DFT results

formula  space group  functional  bulk modulus K [GPa]
CsRbH2Cl4  I422  PBEsol  13
Li2AgAsSe3S  Cm  PET-MAD-S 1.6 (machine-learned potential)  35
AgSeSTaO$_{7}$  Ama2, #40  MACE-MPA-0+D3(BJ) (machine-learned potential)  35
Y6LaSbO12  R-3  SevenNet-0 (machine-learned potential)  124
AcCuF$_{6}$  R-3m, #166  SevenNet-0 (machine-learned potential)  100
Hf$_{3}$TiS$_{5}$Se$_{3}$  Cm, #8  PET-MAD-S 1.6+D3(BJ) (machine-learned potential)  36
Sr$_{2}$P  Fd-3m, #227  PBEsol  20
La$_{2}$Pt$_{6}$Zn  P-3m1, #164  PET-MAD-S 1.6 (machine-learned potential)  124